First-principles data

BaSi2B2O8 (Pnma, No. 62) | DFT (r2SCAN) | magnetic moment 0.00 μB per atom
CsBePS4 (I-4, No. 82) | r2SCAN+rVV10 | density 2.84 g/cm^3 | energy above the convex hull of competing phases -8 meV per atom | cohesive energy of the solid 3.90 eV per atom